{"compound": "Ag4Cd2Si2Se7S", "space_group": "Pm", "method": "MS-PBEl", "electron effective mass [m_0]": 0.13}
{"compound": "MgZn2P2", "space_group": "P-3m1", "method": "TM", "remark": "doubtful: the cell isn't fully relaxed", "electron effective mass [m_0]": 0.22}
{"compound": "Cd3ZnHgSe4Te", "space_group": "Cm", "method": "r2SCAN", "electron effective mass [m_0]": 0.07}
{"compound": "B4PAsSb2", "space_group": "Pmm2", "method": "mTASK", "electron effective mass [m_0]": 0.30}
{"compound": "Na4Br3F", "space_group": "Pm-3m", "method": "r2SCAN", "electron effective mass [m_0]": 0.38}
{"compound": "BeCd3STe3", "space_group": "R3m", "method": "PBEsol", "electron effective mass [m_0]": 0.09}
{"compound": "Rb2PtO2", "space_group": "Immm", "method": "EV93", "electron effective mass [m_0]": 1.78}
{"compound": "SbAsTe3", "space_group": "Cm", "method": "r2SCAN+D3(BJ)", "electron effective mass [m_0]": 0.24}
{"compound": "Li2AgAuZrS4", "space_group": "I222", "method": "TM", "electron effective mass [m_0]": 0.38}
{"compound": "CsLiSeO4", "space_group": "F-43m", "method": "WC", "electron effective mass [m_0]": 0.71}
{"compound": "LiInGe2O6", "space_group": "R3", "method": "r2SCAN", "electron effective mass [m_0]": 0.28}
{"compound": "PbHgTeSe", "space_group": "Cm", "method": "mTASK", "remark": "doubtful", "electron effective mass [m_0]": 0.52}
{"compound": "KLi2AsBr6", "space_group": "R-3", "method": "GAM", "electron effective mass [m_0]": 0.90}
{"compound": "MgB2Se4", "space_group": "I4/m", "method": "r2SCAN+D3(BJ)-ATM", "electron effective mass [m_0]": 0.49}
{"compound": "MgV2S6", "space_group": "C2/m", "method": "PBEsol", "electron effective mass [m_0]": 1.12}
{"compound": "BaSr3Ca2O6", "space_group": "C2/m", "method": "vdW-DF-cx", "remark": "doubtful", "electron effective mass [m_0]": 0.53}